Formula	Symmetry	Method	Remark	Result
Rb₂Ra₂S₂O	Cm, monoclinic	PET-MAD-S 1.6 (machine-learned potential)	-	S-wave velocity of the polycrystalline material 1.661 km/s; elastic-constant Debye temperature TD 163.1 K
YAlF₆	Fm3̄m, cubic	SevenNet-0 (machine-learned potential)	without LO-TO splitting	highest optical phonon frequency at Γ 629 cm⁻¹
AgZrSe₂	P3̄m1, trigonal	optB88-vdW	-	C13 56.89 GPa; C33 99.85 GPa; C44 17.69 GPa; Voigt-Reuss-Hill Poisson ratio ν_VRH 0.361; longitudinal sound velocity vl (polycrystalline) 3.895 km/s; S-wave velocity of the polycrystalline material 1.816 km/s
HgCd₄S₂Se₃	R3m, rhombohedral	PET-OMat-S (machine-learned potential)	-	ΔEf -0.5 eV per atom